Simulation summary

Hg2SeTe (space group P3m1) | PBEsol+D3(BJ) (remark: doubtful: it includes the strain energy of another functional's geometry) | formation energy: -0.06 eV per atom
Ge6SSe2Te3 (space group C2/m) | PET-OMAD-S (machine-learned potential) | formation energy: -0.16 eV per atom
PbCdTe2 (space group P3m1) | GGA-PBEsol | formation energy: -0.22 eV per atom
Ba3ZrRu2O9 (space group P-3m1) | MACE-MPA-0 (machine-learned potential) | formation energy: -2.39 eV per atom
FeMnCdPb (space group P4mm) | GGA-PBEsol | formation energy: 0.51 eV per atom
Ga2NSb (space group P3m1) | PET-MAD-S 1.6 (machine-learned potential) | formation energy: -0.11 eV per atom
WRe3Se3Te5 (space group P3m1) | rev-vdW-DF2 | formation energy: 0.06 eV per atom
IrNi3Si4 (space group Cc) | WC (remark: doubtful: it includes the strain energy of another functional's geometry) | formation energy: -0.61 eV per atom